First-principles data

Compound; Symmetry; System; Functional; Remark; Result
monoclinic NbBiS2Se2; Pm, #6; -; r2SCAN+rVV10; doubtful: the gap is so narrow that the bands may be inverted; hole conductivity effective mass (directional harmonic mean) 0.312 mₑ
tetragonal Hf2LaNaO6; I-42m, #121; -; DFT (PBE); -; hole conductivity effective mass (directional harmonic mean) 1.232 mₑ
delta-Al3Ni2; P-3m1; (0001) surface, 4.9 Å film; DFT (PBEsol); -; DOS near EF (about ±0.2 eV) 0.341 states/eV per atom
cubic CaLi2; Fd-3m, #227; neutral H_i center, calculated in a cell of 24 atoms; DFT-LDA; -; DOS near EF (about ±0.4 eV) 0.729 states/eV per atom
SnGe; Pmma; (100) surface, 10.8 Å film, hydrogen-capped; DFT (PBEsol); -; ionisation energy 4.4 eV
tetragonal Ni2LaSiGe; I4mm, #107; (110) surface, t_film = 8.2 Å; DFT (PBEsol); -; DOS near EF (about ±0.2 eV) 0.678 states/eV per atom
cubic Sn3Y; Pm-3m, #221; (111) surface, t_film = 8.0 Å; DFT (PBEsol); -; WF 4.0 eV
hexagonal CuAl; P-6m2, #187; (11-20) surface, t_film = 12.4 Å; DFT-LDA; doubtful: it includes the strain energy of another functional's geometry; surface energy 1.3 J/m²